First-principles data

transition-state theory on optB88-vdW//r2SCAN+rVV10 run on a-SiO2 with a surface OH coverage of 4.1 per nm², reaction C5H9O2* + H2O → tBuCOOH + OH* at a full inhibitor layer of pivalic acid (bound by tBuCOOH + OH* → C5H9O2* + H2O; 2.8 per nm²), surface cell area 1.45 nm², p = 10 Pa (remark: r2SCAN+rVV10 missed its lab check on layers' densities and losses; a higher saddle may lie on the way; one patch of a glass that a learned potential made; the loss may only thin the layer; the slab has a lower form) finished: log10 of the net rate per site in s⁻¹, ignoring competing reactions (150 °C) = -3.2, log10 of the net rate per site in s⁻¹, ignoring competing reactions (250 °C) = -2.5, log10 of the net rate per site in s⁻¹, ignoring competing reactions (350 °C) = -2.0, log10 of the net rate per site in s⁻¹, ignoring competing reactions (450 °C) = -1.7
transition-state theory on optB88-vdW//r2SCAN+rVV10 run on W(110) (clean surface), reaction Zr(NMe2)4 → Zr(NMe2)3* + NMe2* (Zr(NMe2)4 = tetrakis(dimethylamido)zirconium) at a full inhibitor layer of acetic acid (bound by AcOH → C2H3O2* + ½ H2; 7.4 per nm²), less one molecule per cell,, surface cell area 1.48 nm², p = 10 Pa (remark: not checked against measurements; a higher saddle may lie on the way; from a constrained structure, not a true saddle; the inhibitors move aside, over an unknown barrier; the product can fall back, so it assumes a further step that takes 1 s; with estimated vibrations) finished: log10 of the net rate per site in s⁻¹, ignoring competing reactions (150 °C) = -36.3, log10 of the net rate per site in s⁻¹, ignoring competing reactions (250 °C) = -30.7, log10 of the net rate per site in s⁻¹, ignoring competing reactions (350 °C) = -28.4
transition-state theory on rev-vdW-DF2//r2SCAN+rVV10 run on a-Al2O3 with a surface OH coverage of 7.2 per nm², reaction [C6H6N]* + MoOF4 → F* + [C6H6N]MoOF3 at a full inhibitor layer of aniline (bound by aniline + OH* → C6H6N* + H2O; 4.5 per nm²), surface cell area 1.11 nm², p = 10 Pa (remark: not checked against measurements; from a constrained structure, not a true saddle; in the adsorbed product the ligand only bridges to the surface; one patch of a glass that a learned potential made; the slab has a lower form; the top may be a constrained point on the way into the layer; with estimated vibrations) finished: log10 of the net rate per site in s⁻¹, ignoring competing reactions (250 °C) = -6.8, log10 of the net rate per site in s⁻¹, ignoring competing reactions (400 °C) = -5.3, log10 of the net rate per site in s⁻¹, ignoring competing reactions (550 °C) = -4.3
transition-state theory on rev-vdW-DF2//r2SCAN+rVV10 run on Ru(0001) (clean surface), reaction [C4H9S]* + HfCp(NMe2)3 → NMe2* + [C4H9S]Hf(C5H5)(NMe2)2 (HfCp(NMe2)3 = (cyclopentadienyl)tris(dimethylamido)hafnium) at a full inhibitor layer of butanethiol (bound by BuSH → C4H9S* + ½ H2; 5.7 per nm²), less one molecule per cell,, surface cell area 1.57 nm², p = 10 Pa (remark: not checked against measurements; from a constrained structure, not a true saddle; the final products' energy is unknown; with estimated vibrations) finished: log10 of the net rate per site in s⁻¹, ignoring competing reactions (150 °C) = -62.4, log10 of the net rate per site in s⁻¹, ignoring competing reactions (250 °C) = -51.8, log10 of the net rate per site in s⁻¹, ignoring competing reactions (350 °C) = -44.6
transition-state theory on rev-vdW-DF2//r2SCAN+rVV10 run on a-Si3N4 with 4.3 NH2/nm² and 4.3 NH/nm², reaction [C5H7O2]* + Mo(C6H6)2 → [C5H7O2]Mo(C6H6)* + C6H6 at a full inhibitor layer of acetylacetone (enol) (bound by Hacac + NH2* → C5H7O2* + NH3; 3.4 per nm²), surface cell area 1.16 nm², p = 10 Pa (remark: not checked against measurements; a structure isn't fully relaxed; from a constrained structure, not a true saddle; its edge-sharing tetrahedra may be unusually reactive; one patch of a glass that a learned potential made; the slab has a lower form; the top may be a constrained point on the way into the layer; with estimated vibrations) finished: log10 of the net rate per site in s⁻¹, ignoring competing reactions (150 °C) = -14.2, log10 of the net rate per site in s⁻¹, ignoring competing reactions (250 °C) = -11.6, log10 of the net rate per site in s⁻¹, ignoring competing reactions (350 °C) = -9.7